Simulation summary

formula & symmetry & system & theory & remark & mean Al–O distance (defect Al to 3 O neighbours) [Å] \\
\hline
ZnGaInO4 & P2/m, No. 10 & Al_Ga–Va_Zn complex, Ga/Zn row ordering, q = -2, point group C1 & RPBE at r²SCAN's lattice & - & 1.808 \\
cubic Y2O3 & Ia-3 & Al on Y's site next to Zr on Y's site, charge -1, C1 symmetry & HSE06 at r²SCAN's lattice & the structure may be metastable in r2SCAN & 1.847 \\